Computed values

compound & system & functional & remark & result \\
\hline
the reaction SiFCH3* → CH3* + SiF* on Ni/Si-terminated NiSi(111) & - & optB88-vdW//rev-vdW-DF2 & not checked against measurements & reaction energy E$_{rxn}$, non-interacting separate adsorbates -0.61 eV \\
shorted HfO$_2$-based FeCAP (Pca21 phase, (111) orientation) with VN(111) electrodes terminated by nitrogen & d = 6 cation planes, B1-phase VN strained to be commensurate with the film, one domain, abrupt junctions, P referred to the cubic fluorite parent phase & PBEsol with a finer k-mesh on r2SCAN+rVV10 geometries & the same calculation in r2SCAN+rVV10 missed its lab check; the electrode is strained by up to 7.3%; an electrode reconstructed; sensitive to the k-mesh; sensitive to spin; includes any change in the interface's bonding & Φ$_n$(P away from electrode) − Φ$_n$(P toward electrode) -0.19 eV \\
hydrolysis of the Ge–H bond of GeH$_3$-H in water & extra explicit H2O: 3, medium: pure water, mechanism: direct with no adduct & LC-ωPBE-D3(BJ)/SMD//B3LYP-D4 & this method missed its lab check; ωB97M-V's barriers for Ge and SiGe are far above those from measured etch rates & Gibbs free energy barrier at 25 °C (largest rise from the reactants or any preceding minimum) 188.2 kJ/mol; log10 of the per-bond transition state theory rate in s⁻¹ at 25 °C in pure H2O -20.2 \\
amorphous Si$_{36}$F$_8$O$_{68}$ representing fluorosilicate glass (SiOF) with 7 at.% F & reaction Si-O + H2O → Si-OH + H-O of one molecule with one Si-O bond, at one Si–O bond (1.62 Å) chosen for its low-lying transition state, where the attacked Si has 1 F and 3 O neighbors and the leaving O has 2 Si neighbors and a bond angle of 135° & transition-state theory on r2SCAN+rVV10 & not checked against measurements; the glass is a bond-switching model; may be several orders of magnitude too high; no tunnelling or back reaction & lg k at 25 °C (rate constant k in s⁻¹, reactant molecule already beside the bond) -4.6; log10 of the reaction rate per bond in s⁻¹ at 25 °C, in equilibrium with the gas at 1 bar -5.1 \\
gas-phase dissociation MoO2(OMe) → MoO2 + OCH3 & - & ωB97M-V//ωB97X-D3(BJ) & not checked against measurements & energy required to break the bond at T = 0 K 4.37 eV \\
wurtzite Ga0.75Sc0.25N with B on 4.17% of the cation sites & stress-free, one quasi-random Ga34Sc12B2N48 cell & r2SCAN+rVV10 & - & average Born dynamical charge of Ga transverse to the c axis 2.68 e; average Born effective charge of Ga along the c axis 2.79 e; average Born dynamical charge of Sc transverse to the c axis 3.04 e; average Born effective charge of Sc along the c axis 3.31 e; average Born dynamical charge of B transverse to the c axis 2.55 e; average Born effective charge of B along the c axis 2.58 e \\
rutile (TiO$_2$) & $\mathrm{Zn_{i}}$ & DD-RSH-CAM & a lower state may be missing; this method missed its lab check on levels & zero-phonon line for hole capture in charge state +1 3.49 eV; relaxation energy for hole capture in charge state +1 1.11 eV; ⟨ħω⟩ (h⁺ capture, initial q = +1) 83 meV; lower limit on the Huang–Rhys factor for hole capture by a center of charge +1 13.4; classical barrier for nonradiative hole capture in charge state +1 1.29 eV; emission peak energy for radiative hole capture in charge state +1 2.39 eV \\
amorphous InGaZnO4 of low density (5.24 g/cm³) & O atom (bonded to 2 In and 1 Ga; 2.73 Å from the defect) at an O vacancy holding two H (charge 0; as two H on metals; the missing O was bonded to 1 In, 1 Ga and 1 Zn; nearest metals Ga at 1.7 Å, Zn at 1.8 Å, In at 2.7 Å, Zn at 2.8 Å and In at 3.5 Å) & r2SCAN & not checked against measurements; a learned potential made the glass; with the core hole its sign may differ & initial-state contribution to the O 1s binding energy shift from the average over O atoms in the defect-free film 0.04 eV; O 1s binding energy shift without final-state effects, relative to the same atom in the absence of the defect 0.17 eV \\
TiCl$_4$ adsorbate on a bare (001)-oriented slab of β-Mo$_2$N-structured tetragonal W$_2$N & molecular adsorbate, areal density 0.68 nm⁻² & r2SCAN+rVV10 & the surface is metastable, as it has a lower form & length of the shortest adsorbate-to-surface Ti-W bond 2.81 Å; length of the shortest adsorbate-to-surface Cl-W bond 2.46 Å; largest Ti-Cl bond length change upon adsorption 0.251 Å \\
reaction of Si(NHSiH$_3$)$_2$(OH)-NHSiH$_3$ (SiN cluster model) with liquid water to break the Si-N bond & extra explicit H2O: 3, medium: pure water, mechanism: direct with no adduct & ωB97M-V/SMD//B3LYP-D4 & this method missed its lab check; ωB97M-V's Si-N barriers are far below those from measured etch rates & gas-phase electronic energy component of the Gibbs free energy of activation at 25 °C 59.1 kJ/mol; continuum solvation contribution to the Gibbs energy of activation at 25 °C -13.4 kJ/mol; ΔZPE‡ at 25 °C 7.7 kJ/mol; thermal contribution to the activation enthalpy (excluding zero-point energy) at 25 °C -2.1 kJ/mol; −TΔS‡ at 25 °C 48.7 kJ/mol \\
Si$_3$N$_4$ (amorphous) & one He atom, at the migration bottleneck of one model cell, inside a ring containing 4 Si and 4 N, centre 1.62 Å from the nearest atom of the guest-free glass, minimum guest–host distance 1.78 Å (He–Si) & r2SCAN on r2SCAN+rVV10 geometries & not checked against measurements; a learned potential made the glass & activation energy for permeation, from the gas phase to the top of the easiest path through the glass 2.39 eV; E$_{TS}$ − E$_{min}$ for diffusion (TS: highest point of the easiest path through the glass, min: lowest-energy site) 2.05 eV \\
the gas-phase dissociative electron attachment e⁻ + HtBu-amd → tBu-amd + H⁻ & parent molecule: N,N'-di-tert-butylacetamidine & r2SCAN-D4//ωB97X-D3(BJ) & not checked against measurements & E$_{th}$ (thermochemical, 0 K) 3.29 eV \\